DFT results

At the DFT-PBEsol level, a neutral Pt_Au center in Pt6AuIn in P4/mmm (32-atom simulation cell) shows an average DOS within approximately ±0.4 eV of the Fermi level of 0.904 states/eV per atom.
At the DFT-HSE06 level, Ni substituting for Co in Mn2Fe3Co in P3m1 (1 in 6) shows an average DOS within approximately ±0.4 eV of the Fermi level of 0.217 states/eV per atom, a spin polarization near the Fermi level of -18.87 %, a net spin magnetic moment per cell of 102.9 μB and a maximum site-projected spin moment of 3.632 μB.
According to PBEsol+DMFT, FeSi2 in P4/mmm has a largest long-lived d-shell local moment in the paramagnetic state of 0.164 μB and a max. instantaneous d moment of 1.570 μB.
At the DFT-PBEsol level, the (11-20) surface of KLiS in P63/mmc (4.2 Å film) shows an electron affinity (EA) of 1.50 eV.
According to DFT-HSE06, a neutral Al vacancy (site 8 of 9) in Pt5NiAl9 in P3m1 (45-atom cell) has an average DOS within approximately ±0.4 eV of the Fermi level of 0.212 states/eV per atom.
According to mTASK, a two-dimensional structure of CoFCl in P21/m (thickness 1 layer) has a direction-averaged hole mass mh (harmonic mean) of 6.142 mₑ and a maximum site-projected spin moment of 2.801 μB.
At the DFT-HSE06 level, a C_B center in LaRu2In2B in P4/mmm (site fraction 1/4) shows an average DOS within approximately ±0.4 eV of the Fermi level of 0.275 states/eV per atom.
At the r2SCAN+D3(BJ) level, a Sb_Se center (site 2 of 2) in Se2S in P21 (site fraction 1/24) shows a unit cell dimension a of 4.154 angstrom, a unit-cell parameter b of 8.233 angstrom, a c of 4.775 angstrom, an average distance from the dopant site to its 2 nearest neighbors of 2.552 angstrom and a ΔV_atom/V_atom of 0.763 %.